Crystal, Symmetry, Case, measured, Theory, Remark, Result
Al2O3 (aluminum(III) oxide), "R3m, no. 160", +3% biaxial strain in the (0001) plane, "unstrained Al2O3 (corundum, R-3c): band gap = 9.1 eV (300 K, normal-incidence specular reflectance)", N12-SX, -, calculated min. direct gap 5.993 eV
GaAl2B2Sb5, "R3m, no. 160", -1% uniaxial strain along [0001], -, DFT (PBEsol), -, average volume per atom 24.2 A^3/atom
Ga5NAs4, "I-4m2, no. 119", -, -, MS-PBEl, -, average volume per atom 20.5 A^3/atom
Hf2ZrS2Se4, C2/m, "-3% biaxial strain in the (001) plane, other dimensions held", -, HSE06+D3(BJ), without LO-TO splitting, maximum zone-center phonon frequency (no LO-TO splitting) 336 cm^-1
strontium magnesium zinc germanide SrMgZn2Ge2, "P-3m1, no. 164", -0.8% biaxial strain in the (0001) plane, -, DFT (PBEsol), without LO-TO splitting, maximum zone-center phonon frequency (no LO-TO splitting) 231 cm^-1
Gd-Mn-Co compound Gd2MnCo2, "Immm, no. 71", -, -, HISS, not the ground state; doubtful: it relaxed to a cell whose proportions differ from the given one's by over 8%, magnetic moment per atom 4.67 μ_B/atom
Mo-Pt-Au compound MoPt2Au2, "P-3m1, no. 164", -, -, PBEsol+DMFT, -, largest lasting magnetic moment of any d shell in the paramagnetic regime 0.140 μ_B; maximum instantaneous local moment of a d shell 1.779 μ_B; quasi-particle mass in units of the bare band mass 1.062
Li2O (dilithium oxide), "Fm-3m, no. 225", +2.4% biaxial strain in the (110) plane, -, r2SCANh, -, calculated min. direct gap 6.676 eV
ordered Si0.125Ge0.875, "P-4m2, no. 115", at 8 GPa, -, PET-MAD-S 1.6 (machine-learned potential), -, average volume per atom 20.5 A^3/atom
post-perovskite MgGeO3, Cmcm, -, MgGeO3 (phase not stated): formation enthalpy = -1208.3 kJ/mol (298 K), hybrid DFT (HSE06), -, formation enthalpy -2.06 eV atom⁻¹
NaPtPS2O2, "Ima2, no. 46", -, -, DFT (LDA), doubtful: it includes the strain energy of another functional's geometry, mixing enthalpy with respect to I4/mcm NaPtPS4 and I4/mcm NaPtPO4 29.54 meV per atom
Mg2SiS4, "I-42m, no. 121", -, -, SevenNet-0+D3(BJ) (machine-learned potential), -, average volume per atom 22.4 A^3/atom